Calculated properties

Q: What does r2SCAN give for an O atom (bonded to 1 Ga and 2 Zn; 2.83 Å from the defect) at an O vacancy holding two H (charge +2; as one H on metal and a hydroxyl; the missing O was bonded to 1 Ga and 3 Zn; nearest metals Zn at 1.9 Å, Zn at 2.0 Å, Zn at 2.3 Å, Ga at 3.1 Å and Zn at 3.4 Å) in a-In–Ga–Zn–O with cation ratio In:Ga:Zn = 2:1:3 (remark: not checked against measurements; a learned potential made the glass; without the cell's charged background, about 0.2 eV higher per unit of positive charge; with the core hole its sign may differ)?
A: The O 1s binding energy shift in the initial-state approximation, relative to the O mean in the pristine film is 0.13 eV and the initial-state O 1s core-level shift (CLS) from the same atom's binding energy in the pristine structure is 0.28 eV.

Q: What does binary-encounter-Bethe (BEB) theory on G0W0 levels//ωB97X-D3(BJ) give for gaseous Ru(CO)3(py) (name: tricarbonyl(pyridine)ruthenium) (remark: not checked against measurements)?
A: The total electron-impact ionization cross section at 8 eV is 0.281 Å², the total electron-impact ionization cross section at 10 eV is 1.47 Å², the total electron-impact ionization cross section at 12 eV is 2.87 Å², the total electron-impact ionization cross section at 15 eV is 5.34 Å², the total electron-impact ionization cross section at 20 eV is 11.1 Å² and the total electron-impact ionization cross section at 30 eV is 19.9 Å².

Q: What does r2SCAN ΔSCF give for a Ga atom (neighbours O at 1.81, 1.83 and 1.96 Å; H at 1.68 Å; nearest metal Ga at 2.85 Å; 1.68 Å from the defect) at an O vacancy holding two H (charge +2; as one H on metal and a hydroxyl; the missing O was bonded to 2 Ga and 1 Zn; nearest metals Ga at 1.8 Å, Ga at 1.9 Å, Zn at 3.2 Å, Ga at 3.4 Å and Ga at 3.5 Å) in amorphous Ga-Zn-O with Ga:Zn = 2:1 (remark: not checked against measurements; a learned potential made the glass; without the cell's charged background, about 0.2 eV higher per unit of positive charge)?
A: The Ga 2p XPS binding energy shift vs. the mean over Ga atoms in the defect-free film is 0.52 eV.

Q: What does DD-PBE0 give for F on O's site in amorphous InGaZnO4 (at an O site originally bonded to In at 2.05 Å, In at 2.06 Å, In at 2.12 Å) (remark: a learned potential made the glass; not checked against measurements; one site in one model)?
A: The Fermi level, counted upwards from the conduction band minimum, at which the ion takes two electrons and parts into a neutral O vacancy and a distant ion (charge +1) is 0.03 eV.

Task: estimate the PBE0-D3(BJ) on r2SCAN+rVV10 geometries result for the reaction P-O + CH3OH → P-OCH3 + H-O of one molecule with one P-O bond in PSG with a cation fraction P/(P + Si) of 1/9 (model Si₃₂P₄O₇₄) (for cleavage of an individual 1.58 Å P–O bond chosen for a low-lying transition state, target P bearing 4 O, departing O shared by 1 P and 1 Si, bridging angle 137°) (remark: the glass is a bond-switching model).
Answer: calculated Eg(Γ) before the molecule arrives 7.93 eV, calculated zone-center band gap of the supercell with the intact molecule next to the reaction site 6.90 eV and calculated product-state energy gap of the cell at the Gamma point 8.03 eV

Task: estimate the HSE06 on r2SCAN geometries result for an O atom (bonded to 1 In and 2 Ga; 3.67 Å from the defect) at interstitial H (charge -1; as a hydroxyl; nearest metals Ga at 2.3 Å, Ga at 2.7 Å, Ga at 2.7 Å, Ga at 2.7 Å and In at 2.8 Å) in amorphous In-Ga-O with In:Ga = 1:5 (remark: such values missed their lab check; a learned potential made the glass; metals trap two of the electrons, and in HSE06 such forms are almost never as stable as charge +1; includes a lasting rearrangement of the glass).
Answer: ¹⁷O quadrupole coupling C_Q (eQV_zz/h) 4.44 MHz

Task: estimate the rev-vdW-DF2 result for an ordered monolayer of the phosphonic acid C10H6F17O3P (R-PO(OH)2 → RPO3H* + ½ H2, R = 1H,1H,2H,2H-perfluorodecyl) on bare (111)-oriented rhodium surface (coverage 2.3 molecules nm⁻², 1 per surface cell) (remark: this kind of calculation missed its lab check).
Answer: ML thickness (top atom of uncoated substrate to top atom of film, leaving out H) 11.9 Å

Q: What does harmonic transition-state theory on rev-vdW-DF2 give for the reaction Ta(CH3)3Cl2* → Ta(CH2)(CH3)2Cl2* + H* on Al-terminated Al3Ta(110) precovered with 17.2 H per nm² (1.4 nm² cell) (remark: this method missed its lab check on clean surfaces' barriers; the surface itself rearranges; the layer rearranges into a higher form than its reference, and a lower one may exist; the search may have missed a lower arrangement of the layer; may include a further rebuilding of the surface; a lower path may have been missed; may be too fast, as any rise to the separated fragments isn't counted)?
A: The log10(kf/s⁻¹) at 200 °C is -2.3, the log10(kf/s⁻¹) at 300 °C is 0.0, the log10(kf/s⁻¹) at 400 °C is 1.7 and the log10 of the unblocked reaction probability per gas-surface encounter at 300 °C (no blocking by the layer) is -13.1.

Q: What does HSE06 give for interstitial H near the interface of pseudomorphic Al0.5Ga0.5N on GaN(0001) (0.1 Å into the Al0.5Ga0.5N from interface 2, the N face, (000-1), of GaN against Al0.5Ga0.5N, bonded to 1 Ga + 1 N at charge +1, bonded to 2 Al + 1 Ga at charge -1) (remark: one site in one model; a metastable level; this method missed its lab check)?
A: The thermodynamic charge-state transition energy (0/-1) from the valence band top of GaN is 1.78 eV, the thermodynamic transition level (0/-1), energy below the conduction band edge of GaN is 1.43 eV, the thermodynamic charge-state transition energy (0/-1) from the valence band top of Al₀.₅Ga₀.₅N is 2.12 eV and the thermodynamic transition level (0/-1), energy below the conduction band edge of Al₀.₅Ga₀.₅N is 2.03 eV.

Q: What does r2SCAN give for a vacancy–Mg defect pair (V_Al–Mg_Al) in aluminum nitride (AlN) (net magnetization 2 μB (q = -2), 1 μB (q = -3)) (remark: the pair isn't bound at some charges; the carrier moves to other atoms on the way, and a lower barrier may exist; such barriers missed their lab check, and real ones can be far lower)?
A: The Marcus barrier height for hole trapping at the defect with charge -3 is 1.47 eV.

Task: estimate the HSE06 on r2SCAN geometries result for an O atom (of a hydroxyl; neighbours In at 2.23 Å (which has 5 O), In at 2.24 Å (6 O), In at 2.27 Å (6 O); H at 0.987 Å; 0.99 Å from the defect) at two interstitial H from a split H2 (charge 0; as one H on metal and a hydroxyl; the metals nearest to either H are In at 1.8 Å, In at 2.6 Å, In at 2.6 Å, In at 2.6 Å and In at 2.7 Å) in amorphous In-Ga-Zn oxide (In:Ga:Zn = 4:1:1) (remark: such values missed their lab check; a learned potential made the glass).
Answer: ¹⁷O quadrupole coupling C_Q (eQV_zz/h) -4.64 MHz and ηQ 0.62

Q: What does RPBE//rev-vdW-DF2 give for the reaction Co(CH3CH(CH2)CH3)(tmeda)Cl* + H* → Co(tmeda)Cl* + CH3CH(CH3)CH3* on Al/Co-terminated CoAl(110) (tmeda: tetramethylethylenediamine) (remark: a bond is so stretched that an adsorbate may be little more than its pieces; may include the slab's own magnetism; the program warned about an electronic state; the barrier may be far too high, as the path may not begin at the reactant's lowest pose; the path may not begin at the reactant's pose)?
A: The energy barrier measured from the isolated adsorbed reactants is 0.87 eV.

Q: What does LDA + Kubo-Greenwood on PBEsol geometries give for randomly placed I atoms on Ir sites in Ir (Fm-3m) (2.9 per 100 lattice sites, atoms at rest, averaged over directions)?
A: The ρ0 is 15.6 micro-ohm cm and the specific residual resistivity of the defects ρ0/c is 5.4 μΩ cm per % of sites.

Task: estimate the r2SCAN-D4/SMD//B3LYP-D4 result for the reaction of HF with TaO(OH)₂–OTaO(OH)₂ (model compound for Ta₂O₅) that cleaves the Ta–O linkage in aqueous solution (pathway other than the lowest located, new ligand first coordinates at the metal center, 2 additional waters treated explicitly, 1 molar etchant) (remark: this method missed its lab check; the metal has fewer neighbors than in many solids, so may react far more easily than its film; the metal may hold too few waters; ωB97M-V's barriers on metals are below measured ones; forms with a further bridge, which can be much lower, were left out).
Answer: ΔG‡ at 25 °C (maximum rise in G from the reactants or any prior minimum) 63.0 kJ mol⁻¹

Q: What does HSE06 give for a Se substitutional on Te in ordered Mg₀.₇₅Cd₀.₂₅Te (P4̄3m) (ordered alloy, chemical potentials referenced to the elemental phases) (remark: not checked against measurements)?
A: The formation energy with the Fermi level at midgap is -0.58 eV, the stable charge state q at midgap EF is 0.00 e and the charge-state 0 formation energy (EF at the VB maximum) is -0.58 eV.

Q: What does PBEsol ΔSCF on r2SCAN+rVV10 geometries give for a surface Zn atom (bonded to 4 O; 1.1 Å below the adsorbate-free surface's top heavy atom; one of 3 alike) beside reacted AlCl3 (split into AlCl2 (on O and Zn) and Cl (on Zn)) on hydroxyl-terminated wurtzite ZnO(0001) with bridging OH at a surface density of 5.6 nm⁻² (coverage 0.92 × 10¹⁴ cm⁻²) (remark: its lab check passed, but had no case like this; the slab has an unscreened polarization field; the slab's own field lowers the top's lines by roughly 0.2 eV against the substrate's; other products may be lower)?
A: The Zn 2p3/2 CLS relative to the substrate component is 0.37 eV.